An O atom (bonded to 1 In and 2 Ga; 2.39 Å from the defect) at an O vacancy holding one H (charge -1; as H on metal; the missing O was bonded to 1 In, 1 Ga and 1 Zn; nearest metals Zn at 1.6 Å, In at 2.0 Å, Ga at 2.5 Å, Zn at 3.1 Å and Zn at 3.5 Å) in amorphous InGaZnO4 (cooled at 270 K/ps) was studied in r2SCAN (remark: not checked against measurements; a learned potential made the glass; it may ionize in a larger cell; metals trap two of the electrons, and in HSE06 such forms are almost never as stable as charge +1; includes a lasting rearrangement of the glass; without the cell's charged background, about 0.2 eV higher per unit of positive charge; with the core hole its sign may differ), where its initial-state O 1s binding-energy shift (relative to its element's mean in the defect-free film) equals 0.16 eV and its initial-state O 1s binding-energy shift (relative to the same atom without the defect) equals 0.20 eV.